DFT results

## HfSn3O8 [No. 21], -1.5% equibiaxial strain in (001)
DFT (r2SCAN) results
energy difference ΔE with respect to the unstrained lattice: 3.934 meV atom⁻¹
mean in-plane stress σ∥ (positive = tensile): -2.863 GPa

## SnGe5Se2Te4 [Cm], +1% uniaxial strain along [001]
PET-OMat-S (machine-learned potential) results
energy difference ΔE with respect to the unstrained lattice: 0.568 meV atom⁻¹
applied uniaxial stress (σ > 0 for tension): 0.624 GPa

## cubic spinel ZnGa2O4, uniaxial strain ∥ [111]: +2.4%
PET-MAD-S 1.6 (machine-learned potential) results
energy difference ΔE with respect to the unstrained lattice: 5.209 meV atom⁻¹
applied uniaxial stress (σ > 0 for tension): 6.853 GPa

## In2GeSiO7 [No. 8], +2% equibiaxial strain in (001), other strain components zero
DFT-PBEsol results
remark: doubtful
energy difference ΔE with respect to the unstrained lattice: 7.883 meV atom⁻¹

## RuNbO4 [No. 65], +6.75% shear deformation between [100] and [001]
MACE-MPA-0 (machine-learned potential) results
energy difference ΔE with respect to the unstrained lattice: 11.98 meV atom⁻¹
shear component of the stress tensor: 4.859 GPa

## GeSnO4 [Cmmm], -3% uniaxial strain along [010]
SevenNet-l3i5 (machine-learned potential) results
energy difference ΔE with respect to the unstrained lattice: 11.94 meV atom⁻¹
applied uniaxial stress (σ > 0 for tension): -11.89 GPa

## kesterite Cu2ZnSnS4, -2.4% equibiaxial strain in (001), other strain components zero
DFT (r2SCAN) results
energy difference ΔE with respect to the unstrained lattice: 13.20 meV atom⁻¹
mean in-plane stress σ∥ (positive = tensile): -4.521 GPa

## SnGe10Si [No. 6], +0.75% shear deformation between [001] and [010]
DFT (r2SCAN) results
energy difference ΔE with respect to the unstrained lattice: 0.200 meV atom⁻¹
shear component of the stress tensor: 0.348 GPa

## Ge2N2O [No. 36], uniaxial strain ∥ [001]: -1.2%
PET-OMat-S (machine-learned potential) results
energy difference ΔE with respect to the unstrained lattice: 1.744 meV atom⁻¹
applied uniaxial stress (σ > 0 for tension): -2.873 GPa

## InGaSe2 [No. 23], -0.75% equibiaxial strain in (001)
DFT-PBEsol results
energy difference ΔE with respect to the unstrained lattice: 0.730 meV atom⁻¹
mean in-plane stress σ∥ (positive = tensile): -0.569 GPa

## HfZrSe4 [No. 164], +1.5% equibiaxial strain in (0001)
PBE+D3(BJ) results
energy difference ΔE with respect to the unstrained lattice: 4.459 meV atom⁻¹
mean in-plane stress σ∥ (positive = tensile): 1.952 GPa

## CeNi2SiGe [No. 107], +1.12% shear deformation between [001] and [110]
SevenNet-l3i5 (machine-learned potential) results
energy difference ΔE with respect to the unstrained lattice: 0.311 meV atom⁻¹
shear component of the stress tensor: 0.544 GPa

## Ti3C2 [No. 160], +3% equibiaxial strain in (0001)
PET-OMat-S (machine-learned potential) results
energy difference ΔE with respect to the unstrained lattice: 26.27 meV atom⁻¹
mean in-plane stress σ∥ (positive = tensile): 11.11 GPa

## AgCrS2 [No. 160], uniaxial strain ∥ [1-100]: -0.75%
SevenNet-0 (machine-learned potential) results
energy difference ΔE with respect to the unstrained lattice: 0.206 meV atom⁻¹
applied uniaxial stress (σ > 0 for tension): -0.475 GPa

## VCrCl6, two-dimensional crystal, in-plane uniaxial ε = +0.5%, ⊥ shortest lattice translation
DFT-PBE results
remark: doubtful: the cells may differ in a second way, such as a distortion that only some of them made, so their differences needn't come from the stated change
energy difference ΔE with respect to the unstrained lattice: -3.881 meV atom⁻¹
uniaxial stress (tension positive): 0.250 N/m

## V5B2Si [I4/mcm], +2% uniaxial strain along [110]
PET-OMAD-S (machine-learned potential) results
energy difference ΔE with respect to the unstrained lattice: 4.974 meV atom⁻¹
applied uniaxial stress (σ > 0 for tension): 7.246 GPa

## Ni3Ag2CuSn2 [No. 6], +1.5% equibiaxial strain in (010)
MACE-MPA-0 (machine-learned potential) results
energy difference ΔE with respect to the unstrained lattice: 3.168 meV atom⁻¹
mean in-plane stress σ∥ (positive = tensile): 2.116 GPa

## MgZn [No. 187], -0.75% equibiaxial strain in (0001)
PET-MAD-S 1.6 (machine-learned potential) results
energy difference ΔE with respect to the unstrained lattice: 0.669 meV atom⁻¹
mean in-plane stress σ∥ (positive = tensile): -0.802 GPa

## Mo2SSe2Te [No. 156], -0.8% equibiaxial strain in (0001)
PBE+D3(BJ) results
energy difference ΔE with respect to the unstrained lattice: 1.920 meV atom⁻¹
mean in-plane stress σ∥ (positive = tensile): -1.800 GPa

## spinel MgAl2S4, +1% equibiaxial strain in (001)
MACE-MPA-0 (machine-learned potential) results
energy difference ΔE with respect to the unstrained lattice: 1.043 meV atom⁻¹
mean in-plane stress σ∥ (positive = tensile): 0.858 GPa

## anatase TiO2 [No. 141], uniaxial strain ∥ [001]: -1.5%
PET-OMat-S (machine-learned potential) results
energy difference ΔE with respect to the unstrained lattice: 0.946 meV atom⁻¹
applied uniaxial stress (σ > 0 for tension): -1.714 GPa

## YPtSb [No. 216], -1% equibiaxial strain in (001)
DFT-PBE results
energy difference ΔE with respect to the unstrained lattice: 2.645 meV atom⁻¹
mean in-plane stress σ∥ (positive = tensile): -1.761 GPa

## Pb2TeS [No. 166], +3% equibiaxial strain in (0001), other strain components zero
DFT-PBE results
energy difference ΔE with respect to the unstrained lattice: 16.40 meV atom⁻¹
mean in-plane stress σ∥ (positive = tensile): 2.681 GPa

## Ti5S8 [No. 12], +2.4% equibiaxial strain in (001)
SevenNet-0 (machine-learned potential) results
energy difference ΔE with respect to the unstrained lattice: 6.748 meV atom⁻¹
mean in-plane stress σ∥ (positive = tensile): 2.374 GPa

## AgCuHgI4 [No. 16], -1% equibiaxial strain in (001)
GFN1-xTB (tight binding) results
energy difference ΔE with respect to the unstrained lattice: 0.685 meV atom⁻¹
mean in-plane stress σ∥ (positive = tensile): -0.305 GPa

## Zr2SiGeO8 [Pmmm], -1% biaxial strain in the (010) plane
PET-MAD-S 1.6+D3(BJ) (machine-learned potential) results
energy difference ΔE with respect to the unstrained lattice: 4.228 meV atom⁻¹
mean in-plane stress σ∥ (positive = tensile): -6.445 GPa

## TlTi5S8 [No. 12], +2.4% equibiaxial strain in (001)
DFT (r2SCAN) results
energy difference ΔE with respect to the unstrained lattice: 5.894 meV atom⁻¹
mean in-plane stress σ∥ (positive = tensile): 2.305 GPa

## HfO2 [P42/nmc], +4.5% shear strain between [100] and [001]
AM05 results
energy difference ΔE with respect to the unstrained lattice: 1.530 meV atom⁻¹
shear component of the stress tensor: 0.918 GPa

## Cs2RbI3 [No. 139], under uniaxial strain of +3% in the [001] direction, other dimensions fixed
DFT-PBEsol results
energy difference ΔE with respect to the unstrained lattice: 3.221 meV atom⁻¹
applied uniaxial stress (σ > 0 for tension): 0.604 GPa

## SnGeF8 [No. 12], uniaxial strain ∥ [010]: +2%
MACE-MPA-0+D3(BJ) (machine-learned potential) results
energy difference ΔE with respect to the unstrained lattice: 3.754 meV atom⁻¹
applied uniaxial stress (σ > 0 for tension): 4.212 GPa

## MgZnO2 [R-3m], +1.2% shear strain between [11-20] and [1-100]
CHGNet 0.3.0 (machine-learned potential) results
energy difference ΔE with respect to the unstrained lattice: 0.320 meV atom⁻¹
shear component of the stress tensor: 0.856 GPa

## LiVF4 [No. 109], +1.2% equibiaxial strain in (100)
SevenNet-l3i5 (machine-learned potential) results
energy difference ΔE with respect to the unstrained lattice: 1.314 meV atom⁻¹
mean in-plane stress σ∥ (positive = tensile): 1.496 GPa